DFT results

orthorhombic Pb2SSe2Sn2Te (No. 47); DFT-HSE06; formation enthalpy: -0.4 eV/atom
hexagonal InPdZr (No. 194); DFT-r2SCAN; formation enthalpy: -0.7 eV/atom